Simulation summary

At the PET-OMAD-S (machine-learned potential) level, orthorhombic AgAuCa (space group Imm2, No. 44) (remark: without LO-TO splitting) shows a top zone-centre optical mode of 205 1/cm.